{"formula": "ScInSe2", "sg": "R3m", "case": "(11-20) surface, 9.6 Å film", "xc": "HISS+SOC", "EA [eV]": 3.64}
{"formula": "Cu2ZrS3", "sg": "C2/m", "case": "(100) surface, 9.1 Å film", "xc": "r2SCAN+D3(BJ)-ATM", "EA [eV]": 4.06}
{"formula": "(110) tetragonal ZnBr2 surface", "sg": "I-42d", "case": "8.2 Å slab", "xc": "GGA-PBEsol", "EA [eV]": 3.88}
{"formula": "(001) orthorhombic Ag2SeO4 surface", "sg": "Fddd", "case": "6.3 Å slab", "xc": "BLYP+D3(BJ)", "EA [eV]": 5.09}
{"formula": "(110) chalcopyrite-ordered In0.5Ga0.5As surface", "case": "6.2 Å slab", "xc": "r²SCAN", "EA [eV]": 4.50}
{"formula": "CaAgBi", "sg": "P63mc", "case": "(10-10) surface, 8.3 Å film", "xc": "r²SCAN", "EA [eV]": 4.05}
{"formula": "Al2Si2O7", "sg": "P21/c", "case": "(010) surface, 14.0 Å film", "xc": "r²SCAN", "EA [eV]": 3.15}
{"formula": "orthorhombic BiSF", "sg": "Pnma", "case": "ultrathin sheet, layer count 3", "xc": "HSE06+D3(BJ)", "EA [eV]": 3.89}
{"formula": "rhombohedral Li2HfCl6", "sg": "R-3", "case": "ultrathin sheet, layer count 3", "xc": "LDA", "EA [eV]": 4.55}
{"formula": "(001) orthorhombic TeSe surface", "sg": "P212121", "case": "16.8 Å slab", "xc": "GGA-PBEsol", "EA [eV]": 4.18}
{"formula": "(010) monoclinic SrLaO4 surface", "sg": "Cm", "case": "8.1 Å slab", "xc": "HISS", "remark": "doubtful", "EA [eV]": 5.13}
{"formula": "SiBiTe3", "case": "sheet", "xc": "MS0", "EA [eV]": 3.89}